{"compound": "4H-silicon carbide", "system": "Pd at the Si position, on the hexagonal site of Si, net spin 3 μB at charge -1 and 2 μB at charge -2", "method": "DD-r2SCAN", "remark": "such values missed their lab check", "vertical emission energy for recombination of a conduction band electron with the defect in charge state -1 [eV]": 0.50, "vertical defect-to-conduction-band transition energy, initial charge -2 [eV]": 1.03, "vertical PL energy, valence band hole captured by the defect at q = -2 [eV]": 2.47, "vertical photoionisation energy for hole release from charge state -1 [eV]": 3.00}